Calculated properties

1. amorphous Al2O3 with 7.2 OH per nm², reaction C11H19O2* + H2 → Hthd + H* at a full inhibitor layer of 2,2,6,6-tetramethyl-3,5-heptanedione (enol) (bound by Hthd + OH* → C11H19O2* + H2O; 1.8 per nm²), 1.11 nm² cell: HSE06-D3(BJ)//r2SCAN+rVV10 (remark: r2SCAN+rVV10 missed its lab check on layers' densities and losses; one patch of a glass that a learned potential made; the slab has a lower form) reaction energy (from the separated reactants to the adsorbed products) 1.77 eV, reaction energy (from the separated reactants to the separated products) 2.44 eV, desorption energy of the gaseous product 0.67 eV
2. OH-covered m-HfO2(-111) (terminal hydroxyls: 2.3 nm⁻², bridging hydroxyls: 2.3 nm⁻²), reaction O-H* + Hf(NMe2)4 → O-Hf(NMe2)3* + HNMe2 (Hf(NMe2)4 = tetrakis(dimethylamido)hafnium) at a full inhibitor layer of (dimethylamino)trimethylsilane (bound by SiMe3(NMe2) + H* → SiC3H9* + C2H7N; 3.1 per nm²), less one molecule per cell,, 1.31 nm² of surface per supercell: ωB97M-V//r2SCAN+rVV10 (remark: not checked against measurements; a surface atom is drawn up, over an unknown barrier; the reference layer relaxed to a lower form) reaction energy (from the separated reactants to the adsorbed products) -0.86 eV